First-principles data

Crystal & Symmetry & Case & Theory & Result \\
\hline
CaSn$_{4}$Se$_{6}$ & #35 & (0 1 0) facet, 8.8 Å thick film & PET-OMat-S (machine-learned potential) & E$_{surf}$ 0.14 J m-2 \\
Zr$_{3}$Co$_{8}$In & #156 & - & r²SCAN & near-Fermi-level density of states (DOS, window half-width ≈ 0.4 eV) 0.979 states/eV per atom; spin polarization P close to the Fermi level -43.19 %; maximum atom-resolved spin moment 1.731 Bohr magnetons \\